Calculated properties

| Formula | System | Theory | Mean anion displacement between the two polarization states, relative to the cations [angstrom] | Path-averaged effective charge of an anion [e] |
|---|---|---|---|---|
| Pca2₁ ZrO2 | (111) film at +3% biaxial strain, uniform polarization reversal with the polar and spacer layers swapping roles | r²SCAN+rVV10 | 0.478 | -1.95 |